First-principles data

a-InGaZnO₄ (low density, 5.53 g/cc), O atom (bonded to 1 In, 1 Ga and 1 Zn; 3.50 Å from the defect) at an O vacancy holding two H (charge 0; as two H on metals; the missing O was bonded to 4 In; nearest metals In at 2.1 Å, In at 2.3 Å, In at 2.3 Å, In at 2.5 Å and Zn at 3.5 Å) by DFT (r2SCAN) (remark: such values missed their lab check; a learned potential made the glass; the structure isn't a minimum in HSE06) -> electric quadrupole coupling constant C_Q of the O-17 nucleus 5.71 MHz, η_Q 0.23
HfClBr + Br⁻ channel of DEA to gaseous HfClBr₂ by PBE0-D3(BJ)//ωB97X-D3(BJ) (remark: not checked against measurements) -> thermodynamic threshold (T = 0 K) 1.30 eV
fully strained (unrelaxed in-plane) epitaxial Pt layer on Al(100) by r2SCAN+rVV10 (remark: this method missed its lab check on wetting) -> per-atom energy of deposited monolayer 1 relative to the unstrained bulk metal (negative if the film wets the substrate) -1.14 eV, ΔE per atom for adding monolayer 2 from unstrained bulk metal 0.51 eV, ΔE per atom for adding monolayer 3 from unstrained bulk metal 0.08 eV, areal energy cost of depositing the first monolayer from the bulk metal (negative if favorable) -2.29 J m-2, E_b per atom at 1 ML vs. free atoms (positive = bound) 7.25 eV, energy of the substrate-capped first monolayer relative to the uncapped overlayer, per film atom -0.44 eV
3C-SiC (space group F-43m, no. 216), Si vacancy paired with an interstitial H atom (V_Si–Hᵢ), 3C polytype, charge 0, spin 3/2, about C3v symmetry, nucleus: C with 4 Si at 1.88 to 1.90 Å, 2.91 Å from the atom with the most spin, mean of 3 alike by r2SCAN on HSE06 geometries (remark: a state with opposed spins is lower; not HSE06's ground state) -> Voronoi spin population of the atom 0.046 electrons
interstitial hydrogen close to the interface between pseudomorphic Al₀.₅Ga₀.₅N and GaN(0001), 2.4 Å into the Al0.5Ga0.5N from interface 1, the Ga face, (0001), of GaN against Al0.5Ga0.5N, bonded to 1 N at charge +1, bonded to 2 Al + 1 Ga at charge -1 by hybrid DFT (HSE06) (remark: one site in one model; this method missed its lab check) -> 1H isotropic hyperfine interaction at the main spin-bearing atom, charge state 0 1169.8 MHz
hydroxylated α-Al2O3(0001), with 15.3 bridging OH per nm², Cl atom (in C3H7Cl2Si; bonded to Si; accepting an H bond from O; one of 2 alike) of the adsorbed product of the step O-H* + Si(nPr)Cl3 → O-Si(nPr)Cl2* + HCl, coverage 0.73 per nm² by HSE06 ΔSCF on r2SCAN+rVV10 geometries (remark: not checked against measurements; the product may have lower forms) -> core-level Cl 2p3/2 binding-energy shift (relative to Cl bonded to Si in gaseous Si(nPr)Cl3) -2.24 eV
gaseous Co(acac)2, name: bis(acetylacetonato)cobalt by binary-encounter-Bethe (BEB) theory on Hartree-Fock orbitals with an ωB97M-V threshold (remark: not checked against measurements; its ionization threshold is unsure; Hartree-Fock's electronic state may differ from DFT's) -> total electron ionization cross section at 70 eV 29.2 Å², total electron ionization cross section at 100 eV 29.4 Å², total electron ionization cross section at 200 eV 24.8 Å², total electron ionization cross section at 500 eV 15.3 Å², total electron ionization cross section at 1000 eV 9.51 Å²
non-crystalline TiO₂ with 4.1 surface OH groups per square nanometer, reaction O-H* + Ru(tmm)(CO)3 → O-Ru(CO)3(tmm·H)* (Ru(tmm)(CO)3 = tricarbonyl(trimethylenemethane)ruthenium) at a full inhibitor layer of acetylacetone (enol) (bound by Hacac + OH* → C5H7O2* + H2O; 2.0 per nm²), less one molecule per cell,, cell footprint 1.46 nm², gas pressure set to 10 Pa by transition-state theory on r2SCAN+rVV10 (remark: not checked against measurements; one patch of a glass that a learned potential made; the product can fall back, so it assumes a further step that takes 1 s; with estimated vibrations) -> lg(r_net / s⁻¹) per site, competing pathways excluded, T = 150 °C -9.1, lg(r_net / s⁻¹) per site, competing pathways excluded, T = 250 °C -10.0, lg(r_net / s⁻¹) per site, competing pathways excluded, T = 350 °C -10.6
gas-phase reaction La(NEtMe)3 → La(NEtMe)2 + NEtMe by a collision-limit estimate on ωB97M-V//PBE0-D3(BJ) (remark: not checked against measurements) -> upper limit of log10 k∞ (k∞ in s⁻¹) at 200 °C -17.2, upper limit of log10 k∞ (k∞ in s⁻¹) at 300 °C -10.6, upper limit of log10 k∞ (k∞ in s⁻¹) at 400 °C -6.0
amorphous SiO2 with 4.1 OH per nm², HfCl4 adsorbed on a full inhibitor layer of dichlorodimethylsilane (bound by SiMe2Cl2 + H* → SiC2H6Cl* + HCl; 2.8 per nm²), less one molecule per cell,, 1.45 nm² cell, gas at 10 Pa by transition-state theory on optB88-vdW//r2SCAN+rVV10 (remark: not checked against measurements; one patch of a glass that a learned potential made; the slab has a lower form; with estimated vibrations) -> log10(equilibrium coverage) of the molecularly adsorbed species at 250 °C, as a fraction of sites and with reactions neglected -4.3
HfRhSi (space group Pnma, no. 62), crystal structure from r2SCAN, cell edges b, a, c in order of increasing length by r2SCAN+SOC -> a-axis ρ₀λ figure of merit in the constant-mean-free-path approximation 22.1 ×10⁻¹⁶ Ω m², resistivity–mean free path product for transport along b, constant-λ approximation 16.3 ×10⁻¹⁶ Ω m², resistivity–mean free path product for transport along c, constant-λ approximation 15.0 ×10⁻¹⁶ Ω m², ρλ (constant λ, from direction-averaged σ) 17.3 ×10⁻¹⁶ Ω m²
the gas-phase dissociative ionization e⁻ + Si(nPr)(OMe)3 → Si(nPr)(OMe)2 + OCH3⁺ (rearranged) + 2 e⁻ by PBE0-D3(BJ)//ωB97X-D3(BJ) (remark: not checked against measurements) -> thermodynamic threshold (T = 0 K) 12.30 eV
amorphous InGaZnO_x (In/Ga/Zn molar ratio 1/3/2), O atom (bonded to 2 Ga and 1 Zn; 3.06 Å from the defect) at an O vacancy (charge 0; the missing O was bonded to 3 Ga; nearest metals Ga at 1.4 Å, Ga at 1.7 Å, Ga at 1.9 Å, Zn at 3.5 Å and Zn at 3.5 Å) by DFT (r2SCAN) (remark: such values missed their lab check; a learned potential made the glass) -> electric quadrupole coupling constant C_Q of the O-17 nucleus 6.49 MHz, η_Q 0.05
gaseous ZnEt(CF3), name: ethyl(trifluoromethyl)zinc by ωB97M-V without VV10//ωB97X-D3(BJ) -> molecular dipole moment 3.24 D
wurtzite Al₀.₆₇Sc₀.₃₃N(0001) thin-film capacitor with its top and bottom Pt(001) electrodes shorted together, 8 cation layers thick, ordered alloy with minority cations in zigzag chains, fcc Pt strained to match the film, abrupt interfaces, single domain by r2SCAN+rVV10 (remark: not checked against measurements) -> average out-of-plane polar cation–anion displacement in the bulk 0.50 Å
Cu_i in amorphous CaMgSi₂O₆, q = 0, cell-to-cell mean by DFT (r2SCAN) (remark: a learned potential made the glass) -> Bader charge of Cu at the start of migration 0.07 e, net spin moment at the start of migration 1 Bohr magnetons, closest-atom distance from Cu at the starting site for migration 1.96 Å, initial-state strain energy of the glass matrix for migration 0.99 eV
CH2CCH2 adsorbed on Si-terminated MnP-type RhSi(011) (axes b < a < c) by optB88-vdW//rev-vdW-DF2 (remark: the same calculation in rev-vdW-DF2 missed its lab check) -> adsorption energy E_ads (negative = bound) -1.79 eV, ΔE_form (ref. CH₄(g) and H₂(g)) 2.85 eV
the gas-phase reaction GeCl3(iPr-amd) → GeCl3 + iPr-amd, iPr-amd: N,N'-diisopropylacetamidinato by ωB97M-V//PBE0-D3(BJ) (remark: not checked against measurements) -> bond dissociation enthalpy (BDE) at 298 K 319.6 kJ mol⁻¹, ΔG_rxn at 298 K and 1 bar 256 kJ mol⁻¹, ΔG_rxn at 500 K and 1 bar 211 kJ mol⁻¹, ΔG_rxn at 700 K and 1 bar 167 kJ mol⁻¹
Cl-adsorbed β-Si₃N₄(10-10) (13.6 atoms/nm² added to the pristine surface), 1.32 nm^2 surface supercell by HSE06//r2SCAN+rVV10 (remark: a rebuilt layer, which a real surface needn't reach) -> modification-induced vacuum level shift, measured against the potential deep inside the slab 0.11 eV
sandwich of non-crystalline HfO₂ between TiN(001) slabs (oxygen content raised by 5.2 atoms per nm²), Ti atom (bonded to 1 O at 1.83 Å and 5 N at 2.09 to 2.26 Å; in the electrode's outer plane) in a stack by DFT (r2SCAN) (remark: one small model of the interface; the stack has a lower, rebuilt form) -> Bader atomic charge Q_B(Ti) in the electronic ground state 2.06 e
otherwise H-covered Si(001)-2×1, reaction Si2Cl6(g) → Si2Cl5* + Cl* (dissociative adsorption) at the two atoms of one dimer (bare Si and bare Si), 2.36 nm² cell by transition-state theory on r2SCAN+rVV10 (remark: this method missed its lab check on barriers) -> log10 k for the surface reaction of the adsorbed reactant (k in s⁻¹, 800 °C) 10.9, log10 k for the surface reaction of the adsorbed reactant (k in s⁻¹, 1000 °C) 11.0
the gas-phase dissociative electron attachment e⁻ + SiBr2I2 → SiBr2I⁻ + I by r2SCAN-D4//ωB97X-D3(BJ) (remark: not checked against measurements) -> thermodynamic threshold (T = 0 K) -0.19 eV
cyclo[CH2CH2CH2CHCH] adsorbed on Si-terminated C49-TiSi2(021) (axes a < c < b) by RPBE//rev-vdW-DF2 (remark: the same calculation in rev-vdW-DF2 missed its lab check) -> adsorption energy E_ads (negative = bound) -0.25 eV, ΔE_form (ref. CH₄(g) and H₂(g)) 5.12 eV
vacancy-compensated Y-doped Hf₀.₅Zr₀.₅O₂ (monoclinic, P21/c) with 12.5% Y on cation sites and 3.12% vacancies on O sites, coherent with the (001) plane of the polar phase at +2% biaxial strain, in its own most stable orientation, one SQS supercell (Hf₁₄Zr₁₄Y₄O₆₂) by r2SCAN+rVV10 -> effective coordination number of O 3.4, average bond distance of O to its bonded neighbors 2.140 Å